We ran r²SCAN on Ti3Fe3Ir3In2Ga (Imm2) and found that its mean interatomic distance between indium and its 8 nearest neighbouring atoms is 2.675 angstrom.
We ran r²SCAN on Zr$_3$Co$_6$Al$_2$In (Immm) and found that its mean interatomic distance between indium and its 8 nearest neighbouring atoms is 2.711 angstrom.
When Mg$_2$InHf$_3$Ir$_6$ (Immm) is calculated with r²SCAN, the mean interatomic distance between indium and its 8 nearest neighbouring atoms is 2.802 angstrom.
When Ca$_2$Mg$_3$InZn$_4$ (C222) is calculated with r²SCAN, the mean interatomic distance between indium and its 8 nearest neighbouring atoms is 2.918 angstrom.
When LaRh$_2$ZnIn$_2$ (Cccm) is calculated with r²SCAN, the mean interatomic distance between indium and its 8 nearest neighbouring atoms is 2.793 angstrom.